Task: estimate the LAK on r2SCAN geometries result for an O atom (bonded to 1 Ga and 3 Zn; 3.38 Å from the defect) at an O vacancy (charge +2; the missing O was bonded to 1 Ga and 2 Zn; nearest metals Zn at 2.3 Å, Zn at 2.6 Å, Zn at 2.7 Å, Zn at 2.7 Å and Ga at 3.1 Å) in amorphous ternary oxide containing gallium and zinc in a mole ratio of 1 to 5 (remark: such values missed their lab check; a learned potential made the glass; includes a lasting rearrangement of the glass).
Answer: quadrupole coupling C_Q of ¹⁷O -3.20 MHz

Q: What does DD-RSH-CAM give for interstitial Co in anatase titanium(IV) oxide in I4_1/amd (remark: a lower state may be missing; less sure for a partly filled d or f shell; an unsure finite-size correction; this method missed its lab check)?
A: The transition level above valence band (+5/+4) is 0.35 eV and the transition level below conduction band (+5/+4) is 4.31 eV.

Task: estimate the PBEsol on rescaled r2SCAN geometries result for a free-standing 0.77 nm thick (100) film of NiSi in Pnma (12 atomic layers, both faces Si-terminated and cut 0.87 Å above the next Ni layer, with 5.4 N atoms/nm² adsorbed in an ordered layer on the top face, 300 K, current along [001]) (remark: not checked against measurements; partly reconstructed from the ideal cut).
Answer: ballistic conductance per width (Fermi level shifted by -0.2 eV) 2.38 G₀/nm, ballistic conductance per width (Fermi level shifted by -0.1 eV) 2.03 G₀/nm, ballistic conductance per width (Fermi level shifted by +0.1 eV) 3.17 G₀/nm and ballistic conductance per width (Fermi level shifted by +0.2 eV) 3.76 G₀/nm

Q: What does ωB97X-D3(BJ) give for gaseous TiClBr3 (name: tribromochlorotitanium)?
A: The zero-point energy is 0.130 eV, the lowest harmonic wavenumber is 78 cm-1 and the highest harmonic wavenumber is 507 cm-1.

Q: What does HSE06 give for a vanadium atom occupying a Be lattice site in wurtzite beryllium monoxide in P6_3mc?
A: The distance from the V atom to its nearest neighbour, O (charge 0) is 1.93 Å, the displacement of the V atom from the lattice site (charge 0) is 0.23 Å, the distance from the V atom to its nearest neighbour, O (charge -2) is 1.97 Å, the displacement of the V atom from the lattice site (charge -2) is 0.16 Å, the distance from the V atom to its nearest neighbour, O (charge -3) is 1.97 Å and the displacement of the V atom from the lattice site (charge -3) is 0.19 Å.

Task: estimate the CCSD(T) with measured sublimation enthalpies and rev-vdW-DF2's formation energy of the solid result for the reaction Ta(CH3O)5(g) + Si2H6(g) → TaSi2(s) + 5 CO(g) + 21/2 H2(g).
Answer: reaction enthalpy at 298 K 6.61 eV

Q: What does ωB97M-V/SMD//B3LYP-D4 give for the first transition state in the aqueous cleavage of the Si-N bond of Si(NH2)2(OH)-NHSiH3 (a cluster model of silicon nitride) by water (helped by acetic acid) (3 further explicit waters, etchant at 1 mol/L, associative path; at this point: Si-O forms)?
A: The Si-N Wiberg bond order (bond to the leaving group) is 0.78, the intrinsic atomic orbital charge on the central Si is 1.78 e, the intrinsic atomic orbital charge on the leaving N is -1.20 e and the Si-O Wiberg bond order (forming bond) is 0.19.

Q: What does scalar-relativistic LDA give for the isolated neutral Mo–Te diatomic system (lowest state found, head-on (180° c.m. scattering), c.m. energies) (remark: not checked against measurements)?
A: The distance of closest approach (at 1 eV) is 1.922 Å, the distance of closest approach (at 3 eV) is 1.856 Å, the distance of closest approach (at 10 eV) is 1.709 Å, the distance of closest approach (at 30 eV) is 1.510 Å, the distance of closest approach (at 100 eV) is 1.224 Å and the distance of closest approach (at 300 eV) is 0.959 Å.

Task: estimate the rev-vdW-DF2//r2SCAN+rVV10 result for the reaction Ru(dmbd)(CO)2* + H2 → RuH(CO)2(dmbd·H)* (and then RuC8H12O2 leaves to the gas) on Ru(dmbd)(CO)2* on a-HfO2 (6.7 OH per nm²), formed via Ru(dmbd)(CO)3 → Ru(dmbd)(CO)2* + CO (surface cell area 1.19 nm²) (remark: not checked against measurements; one patch of a glass that a learned potential made; the precursor's own reaction is doubtful; the saddle may be that of another motion).
Answer: activation barrier (from the adsorbed state) 0.83 eV and transition-state energy (relative to the separated reactants) 0.75 eV

Task: estimate the HSE06 result for interstitial F in molybdenite (moly disulfide) in P6_3/mmc (remark: a lower state may be missing; this method missed its lab check).
Answer: transition level above valence band (+1/-1) 0.25 eV and transition level below conduction band (+1/-1) 1.20 eV

Q: What does rev-vdW-DF2 give for a 5-layer stack of BN in Ab Bc Ca Ab Bc stacking (bottom-up stacking notation, uppercase anions) (remark: not checked against measurements)?
A: The spacing between the facing atomic planes of layers 1 and 2 (from the bottom) is 3.272 Å, the spacing between the facing atomic planes of layers 2 and 3 (from the bottom) is 3.261 Å, the spacing between the facing atomic planes of layers 3 and 4 (from the bottom) is 3.261 Å and the spacing between the facing atomic planes of layers 4 and 5 (from the bottom) is 3.272 Å.

Task: estimate the PBEsol on r2SCAN+rVV10 geometries result for the Ruddlesden-Popper phase Sr3Ti2O7 with 2 Ba substituted for Sr in a cell of 2 formula units (lowest arrangement found, stress-free, space group I4/mmm, the ideal Ruddlesden-Popper cell's axes a ≤ b) (remark: not checked against measurements).
Answer: mean Born effective charge of Sr along a 2.36 e, mean Born effective charge of Sr along b 2.36 e, mean Born effective charge of Sr along c 2.98 e, mean Born effective charge of Ba along a 2.83 e, mean Born effective charge of Ba along b 2.83 e and mean Born effective charge of Ba along c 2.29 e

Task: estimate the HSE06 + Boltzmann transport with a constant relaxation time result for cubic elemental barium (Ba) in Im-3m (r2SCAN-relaxed structure) (remark: the same calculation in r2SCAN missed its lab check on Hall coefficients for a constant mean free path; the structure isn't fully relaxed).
Answer: ordinary weak-field Hall coefficient at 295 K (negative if electron-like) 10.3 ×10⁻¹⁰ m³/C

Q: What does PBEsol on r2SCAN geometries give for the γ-line for a rigid shift of 1/2[110] on the (001) plane of cubic Cu3Pd in Pm-3m (d = 1.84 Å between the atomic planes on either side of the cut) (remark: not checked against measurements)?
A: The unstable stacking fault energy (relaxed only along the normal) is 889 mJ/m² and the fault energy after the whole slip (relaxed only along the normal) is -42.3 mJ/m².

Task: estimate the r2SCAN+rVV10 result for wurtzite-type ZnO ((0001) film, equibiaxial strain -2% (tensile positive)).
Answer: effective coordination number of Zn 4.0, mean bond length of Zn 1.954 Å, effective coordination number of O 4.0 and mean bond length of O 1.954 Å

Q: What does r²SCAN give for an O atom (bonded to 1 In, 1 Ga and 1 Zn; 2.68 Å from the defect) at an O vacancy holding one H (charge -1; as H on metal; the missing O was bonded to 1 In, 1 Ga and 2 Zn; nearest metals Ga at 1.9 Å, Zn at 2.0 Å, In at 2.2 Å, Zn at 2.7 Å and Ga at 3.5 Å) in low-density amorphous InGaZnO4 (5.53 g/cm³) (remark: such values missed their lab check; a learned potential made the glass; it may ionize in a larger cell; metals trap two of the electrons, and in HSE06 such forms are almost never as stable as charge +1)?
A: The quadrupole coupling C_Q of ¹⁷O is 5.75 MHz and the field-gradient asymmetry η is 0.73.

Q: What does transition-state theory on optB88-vdW//r2SCAN+rVV10 give for HfCl4 adsorbed on a full inhibitor layer of thiophene (bound by thiophene → C4H4S*; 2.5 per nm²), less one molecule per cell, on bare Ru(0001) surface (surface cell area 1.57 nm²) (remark: not checked against measurements; with estimated vibrations)?
A: The Arrhenius activation energy of molecular desorption (250 °C) is 1.35 eV, the log10 of the rate constant of molecular desorption in s⁻¹ (150 °C) is 1.5, the log10 of the rate constant of molecular desorption in s⁻¹ (250 °C) is 4.6 and the log10 of the rate constant of molecular desorption in s⁻¹ (350 °C) is 6.7.

Q: What does r2SCAN-D4/SMD//B3LYP-D4 give for the breaking of the Ge-O bond in a cluster model of GeO2, GeCl2(OH)-OGeH3, on reaction with HF2⁻ in the aqueous phase (3 additional explicit water molecules, 1 M etchant, associative mechanism) (remark: this method missed its lab check)?
A: The Gibbs energy of the reactant complex relative to the separated reactants (25 °C) is 10.9 kJ/mol, the Gibbs energy of the first transition state relative to the separated reactants (Ge-F forms, 25 °C) is 30.7 kJ/mol, the Gibbs energy of the first intermediate relative to the separated reactants (adduct, 25 °C) is -9.8 kJ/mol, the Gibbs energy of the second transition state relative to the separated reactants (Ge-F forms and 3 H transfers, 25 °C) is 13.8 kJ/mol, the Gibbs energy of the second intermediate relative to the separated reactants (adduct, 25 °C) is -22.5 kJ/mol and the Gibbs energy of the third transition state relative to the separated reactants (Ge-O breaks, 25 °C) is 7.4 kJ/mol.

Q: What does r2SCAN+rVV10 give for the reaction SiF4(g) → SiF3* + F* (dissociative adsorption; the two halves go to the two atoms of one dimer) at whichever two nearby dimer atoms give the lowest path (bare Si and bare Si) on clean silicon (001) surface with a 2×1 reconstruction (2.36 nm² supercell)?
A: The Si-Si distance at the transition state (a bond that the reaction forms) is 2.85 Å, the F-Si distance at the transition state (a bond that the reaction forms) is 2.08 Å, the Si-F distance at the transition state (a bond that the reaction breaks) is 1.67 Å and the lower bound on the transition state's imaginary frequency is 118 cm-1.

Task: estimate the PBEsol on rescaled r2SCAN geometries result for a suspended 0.65 nm diameter [100]-oriented nanowire of tetragonal titanium trialuminide (Al3Ti) in I4/mmm (D022 structure, 8 atoms per repeat, as Al6Ti2).
Answer: density of states at the Fermi level 0.950 states/(eV atom)

Q: What does r2SCAN+rVV10//rev-vdW-DF2 give for the reaction CoCp(CO)2* + H* → Co(CO)2* + CpH* on Co(0001) (remark: the same calculation in rev-vdW-DF2 missed its lab check; its magnetic state may differ from rev-vdW-DF2's; only an estimate, as no saddle converged)?
A: The activation barrier from the separately adsorbed reactants is 2.24 eV.

Q: What does PBEsol on HSE06 geometries give for interstitial H paired with the O self-interstitial in monoclinic hafnium zirconate (HfZrO4) in Pc (polar orthorhombic phase, Hf and Zr in alternate (001) planes, charge 0, spin 1/2, about C1 symmetry, nucleus: Hf with 8 O at 2.10 to 2.64 Å, 2.13 Å from the atom with the most spin) (remark: this charge is never the stable one)?
A: The net spin on the atom (in its Voronoi cell) is 0.001 electrons.

Q: What does optB88-vdW//rev-vdW-DF2 give for CHCCHCCF2* on Al-terminated θ-CuAl2(001) (remark: the same calculation in rev-vdW-DF2 missed its lab check on binding energies)?
A: The harmonic free energy of adsorption at 10 Pa (200 °C) is -2.44 eV, the harmonic free energy of adsorption at 10 Pa (300 °C) is -2.12 eV and the harmonic free energy of adsorption at 10 Pa (400 °C) is -1.80 eV.

Q: What does r2SCAN+rVV10 give for an unsupported 2-cation-layer (010) slab cleaved from ferroelectric o-ZrO2 (Pca21) (polarization axis c, lattice free to relax in plane, areas based on the as-cleaved geometry, adsorbate-free) (remark: not checked against measurements; the film left that phase as it relaxed, and what it became depends on the search)?
A: The mean cation Bader charge in cation layer 1 (counted from the surface, mean of both faces) is 2.61 e.